First-principles data

Rb3Hg2Cl7 (I4/mmm) | r2SCAN | formation energy: -1.53 eV per atom
YAg16Ga8Al7Se32 (I-4) | HSEsol | formation energy: -0.68 eV per atom
SrAu2In2 (P4/nmm) | r2SCAN | formation energy: -0.62 eV per atom
Mg7Sn3O2 (Cmmm) | r2SCAN | formation energy: -0.91 eV per atom
Ti4Ni2P3 (Amm2) | PBEsol | formation energy: -1.16 eV per atom
HfTe (P4/nmm) | r2SCAN+rVV10 | formation energy: -0.80 eV per atom
rorisite (CaClF) (P4/nmm) | r2SCAN+rVV10 | formation energy: -3.60 eV per atom
ScTi7Ta8C16 (P-1) | r2SCAN | formation energy: -0.89 eV per atom